Crystal & Space group & Case & Functional & Remark & Result \\
\hline
monoclinic MgCdS$_{2}$(0 1 0) surface & No. 8 & 8.1-Å-thick slab & HSE & - & calculated electronic band gap 3.5 eV \\
monoclinic La$_{2}$CoMnO$_{6}$(0 1 0) surface & No. 14 & 10.8-Å-thick slab & r²SCAN & - & E$_{surf}$ 1.3 J/m2 \\
monoclinic InGa$_{5}$As$_{5}$Sb & No. 6 & neutral As self-interstitial, 24-atom cell, μ$_{i}$ = μ$_{i}$(pure element) & vdW-DF3-opt1 & doubtful: it includes the strain energy of another functional's geometry & ΔE$_{f}$ 2.8 eV \\
TiTa2WN4 & P3m1 & Sb substituting for Ta (site 2 of 2), 12.5% Sb & rMS-RPBEl & - & mean density of states in a window of roughly ±0.4 eV centred on E$_{F}$ 0.211 states/eV per atom \\
rhombohedral MoGeO$_{2}$(11$\bar{2}$0) surface & No. 166 & 4.2-Å-thick slab & r²SCAN & - & average distance from each atom to its closest neighbor 2.051 angstrom; height difference between the highest and lowest nuclei in the film 2.953 angstrom; min. internuclear distance 1.996 angstrom \\
Y2GeAs & Cmcm & - & PET-OMAD-S (machine-learned potential) & - & lowest optical-branch frequency at the BZ center (negative for an imaginary mode) 55.77 cm⁻¹ \\
tetragonal BaAuNiSn$_{2}$(1 0 0) surface & No. 129 & 4.7-Å-thick slab & HISS+SOC & - & calculated electronic band gap 0.0 eV \\
rhombohedral CrS$_{2}$ & No. 160 & - & HSE06+D3(BJ) & - & calculated max. energy gap near E$_{F}$ 0.914 eV; calculated occupied-unoccupied gap 0.914 eV \\
cubic Co$_{2}$Al$_{3}$Si & No. 227 & Pd incorporated on the Co sublattice, substitution level 1/8 & HSE & - & substitutional energy -0.1 eV \\
tetragonal RbCuCl$_{3}$ & No. 140 & - & BEEF-vdW & - & calculated electronic band gap 0.0 eV \\
trigonal Zr$_{4}$Sn$_{2}$CN & No. 164 & - & r²SCAN+rVV10+SOC & - & mean density of states in a window of roughly ±0.2 eV centred on E$_{F}$ 0.386 states/eV per atom \\
orthorhombic In$_{6}$GaPAs$_{6}$ & No. 44 & - & r²SCAN & - & unit-cell parameter a 4.254 angstrom; length of lattice vector b 4.254 angstrom; lattice parameter c 42.15 angstrom \\
hexagonal V$_{2}$CrB$_{6}$ & No. 191 & Ta incorporated on the vanadium sublattice, substitution level 1/12 & r²SCAN & - & unit-cell parameter a 5.167 angstrom; lattice parameter c 3.060 angstrom; average distance from the impurity site to the 12 nearest atoms 2.344 angstrom; relative change in volume per atom 1.247 % \\
hexagonal Cu$_{3}$Sn & No. 194 & Re incorporated on the Cu sublattice, substitution level 1/18 & r²SCAN & - & mean density of states in a window of roughly ±0.4 eV centred on E$_{F}$ 0.340 states/eV per atom \\
monoclinic PtNi$_{2}$Ag$_{3}$O$_{6}$(0 1 0) surface & No. 12 & 13.5-Å-thick slab & HSE & - & calculated electronic band gap 0.0 eV \\
hexagonal CaP & No. 189 & Te incorporated on the P sublattice (site 1 of 2), substitution level 1/18 & mBEEF & doubtful: it includes the strain energy of another functional's geometry & substitutional energy 0.6 eV \\
orthorhombic PtPdAl & No. 62 & - & GGA-PBEsol & - & mean density of states in a window of roughly ±0.4 eV centred on E$_{F}$ 0.339 states/eV per atom \\
rhombohedral In$_{2}$Ga$_{2}$BAs$_{5}$ & No. 160 & - & r²SCAN & - & unit-cell parameter a 4.020 angstrom; lattice parameter c 49.82 angstrom; ρ 5.391 g/cm³; average distance from each atom to its closest neighbor 2.383 angstrom; min. internuclear distance 2.051 angstrom \\
hexagonal BaPtZn & No. 187 & - & r²SCAN & - & unit-cell parameter a 4.420 angstrom; lattice parameter c 4.627 angstrom; ρ 8.438 g/cm³; average distance from each atom to its closest neighbor 2.849 angstrom; min. internuclear distance 2.552 angstrom \\
trigonal BaGeOsO$_{6}$ & No. 149 & neutral Cu at an interstitial site, 27-atom simulation cell & HSE & - & calculated max. energy gap near E$_{F}$ 0.574 eV; calculated occupied-unoccupied gap 0.559 eV; total spin magnetic moment of the cell 3 μ_B \\
tetragonal Nb$_{4}$O$_{5}$(0 0 1) surface & No. 137 & 7.2-Å-thick slab & BLYP & - & mean density of states in a window of roughly ±0.2 eV centred on E$_{F}$ 0.279 states/eV per atom \\
tetragonal KAg$_{2}$PSe$_{4}$(1 0 0) surface & No. 121 & 13.7-Å-thick slab & PET-OMat-S+D3(BJ) (machine-learned potential) & - & E$_{surf}$ 0.3 J/m2 \\
tetragonal GeSiC(1 1 0) surface & No. 109 & 7.1-Å-thick slab & rev-vdW-DF2 & - & ionization energy 5.3 eV \\
TiAgZnIn & P4mm & - & r²SCAN+D3(BJ)-ATM & - & mean density of states in a window of roughly ±0.4 eV centred on E$_{F}$ 0.537 states/eV per atom \\
orthorhombic La$_{2}$ZrO$_{5}$ & No. 63 & - & HSEsol & - & calculated max. energy gap near E$_{F}$ 4.995 eV; calculated occupied-unoccupied gap 4.995 eV \\
Mg4Cd4S2AsTe5 & P1 & close pair & BEEF-vdW & doubtful: it includes the strain energy of another functional's geometry & energy change ΔE on forming the pair from isolated defects -0.479 eV \\
Cs4RbCuSb2 & R-3m & - & GGA-PBEsol & - & ΔH$_{f}$ -0.3 eV per atom \\
MgCu6Al & P-6m2 & - & r²SCAN+SOC & - & mean density of states in a window of roughly ±0.4 eV centred on E$_{F}$ 0.288 states/eV per atom \\
tetragonal Mg$_{4}$AgGa$_{5}$(1 0 1) surface & No. 123 & 8.9-Å-thick slab & LDA & - & mean density of states in a window of roughly ±0.2 eV centred on E$_{F}$ 0.476 states/eV per atom \\
monoclinic CaIn$_{2}$Te$_{2}$S$_{2}$ & No. 5 & - & PET-MAD-S 1.6+D3(BJ) (machine-learned potential) & - & atomic volume 29 Å³/atom \\
monoclinic MgZn$_{3}$S$_{2}$TeSe & No. 6 & - & SevenNet-0 (machine-learned potential) & - & polycrystalline transverse sound velocity 2.061 km s⁻¹; Debye characteristic temperature from elastic data 239.1 K \\
cubic Fr$_{2}$PdBr$_{6}$ & No. 225 & neutral Fr vacancy defect, 36-atom simulation cell & r²SCAN+D3(BJ)-ATM & doubtful & total spin magnetic moment of the cell 0.000 μ_B; max. atomic spin moment m$_{s}$ 0.000 μ_B \\